Simulation summary

MnCuGa2 [P4/mmm]
functional: WC
average volume per atom: 13.1 Å³ per atom

monoclinic Ge1 Pb2 Se4 [P2₁/m]
functional: PET-OMAD-S (machine-learned potential)
remark: without LO-TO splitting
top zone-centre optical mode: 277 cm-1

rhombohedral Pb7 S1 Se4 Te2 [R3̄m], +0.8% [112̄0] uniaxial strain
functional: PBEsol
calculated minimum vertical band gap: 0.330 eV

antiperovskite Li₃SeH, under biaxial strain of -0.5% in the (111) plane
functional: HSE06
calculated minimum vertical band gap: 5.129 eV
E_strain: 0.234 meV/atom
avg. in-plane stress (+ = tension): -0.481 GPa

triclinic C₄H₁₀Se [P1], cell parameters taken from C₄H₁₀S
functional: rVV10
electron effective mass m*: 0.93 mₑ

hexagonal mercuric telluride [P6₄22]
functional: WC
calculated E_gap: 0.00 eV
experiment: HgTe (F-43m): band gap 0.0 eV (300 K)

orthorhombic Hf3 In3 Zr2 [Immm], cell parameters taken from Hf₃Ti₂In₃
functional: HSE03
calculated E_gap: 0.00 eV

hexagonal Al1 Pd1 U1 [P6̄2m]
functional: BEEF-vdW
remark: doubtful: it includes the strain energy of another functional's geometry
heat of formation: -0.40 eV atom⁻¹

TaAl3 [Fm-3m]
functional: PBEsol+SOC
heat of formation: 0.23 eV atom⁻¹
experiment: TaAl3 (I4/mmm): formation enthalpy -95.3 kJ/mol (298 K, Knudsen effusion mass spectrometry)

monoclinic Ca8 Co1 Ni3 [Pm]
functional: PET-OMat-S (machine-learned potential)
average volume per atom: 28.8 Å³ per atom

tetragonal Cr1 O6 Re1 [P4/mmm]
functional: CHGNet 0.3.0 (machine-learned potential)
G_VRH: 80.24 GPa
aggregate Young's modulus Y (VRH): 205.1 GPa
elastic modulus C11: 448.3 GPa
elastic modulus C12: 43.56 GPa
elastic modulus C13: 25.53 GPa
elastic modulus C33: 318.8 GPa

triclinic Br6 Pd1 S2 [P1̄]
functional: r²SCAN+rVV10
remark: doubtful: it includes the strain energy of another functional's geometry
heat of formation: -0.39 eV atom⁻¹

orthorhombic Ta7 W1 [Cmmm], -1% [100] uniaxial strain
functional: EAM (force field)
average volume per atom: 17.6 Å³ per atom

orthorhombic Ca1 Pb2 Te3 [Immm], -1% [010] uniaxial strain
functional: TASK
remark: doubtful
electron effective mass m*: 0.18 mₑ

trigonal Al1 In2 N3 [P3m1], +1.5% [0001] uniaxial strain
functional: r2SCAN
direction-averaged hole mass m_h (harmonic mean): 0.326 mₑ

Sr2Ti2Sb2OF2 [I4/mmm], +0.75% biaxial strain in the (001) plane
functional: r2SCAN
DOS near E_F (about ±0.2 eV): 0.396 states/eV per atom
E_strain: 1.039 meV/atom
avg. in-plane stress (+ = tension): 1.196 GPa

LuPd4 [I4/m]
functional: PET-OMAD-S (machine-learned potential)
G_VRH: 50.90 GPa
aggregate Young's modulus Y (VRH): 136.9 GPa
elastic modulus C11: 209.8 GPa
elastic modulus C12: 114.6 GPa
elastic modulus C13: 123.3 GPa
elastic modulus C33: 184.5 GPa

monoclinic ordered NiSi₀.₂₅Ge₀.₇₅ [Pm], under biaxial strain of -1.5% in the (010) plane
functional: r2SCAN
calculated E_gap: 0.00 eV

Y3Fe2B2N3 [I4/mmm], no spin
functional: MS1
remark: doubtful: it includes the strain energy of another functional's geometry
energy difference E − E(FM start): 362.9 meV per Fe atom

tetragonal Al4 W1 [I4/m]
functional: HSE06
average volume per atom: 15.2 Å³ per atom

CsCl-type TiAu, under an applied pressure of 5 GPa
functional: MS0
calculated E_gap: 0.00 eV

LiCa2RuO6 [I4/m]
functional: PBEsol
total magnetic moment per atom: 0.07 Bohr magnetons per atom

rhombohedral C3 In6 N2 [R3̄m]
functional: r2SCAN
DOS near E_F (about ±0.4 eV): 0.097 states/eV per atom
G_VRH: 52.61 GPa
aggregate Young's modulus Y (VRH): 136.7 GPa
elastic modulus C11: 196.6 GPa
elastic modulus C12: 99.42 GPa
elastic modulus C13: 62.69 GPa

orthorhombic Ni1 P3 Si2 [Imm2], +3% [001] uniaxial strain
functional: rMS-RPBEl
DOS near E_F (about ±0.2 eV): 0.197 states/eV per atom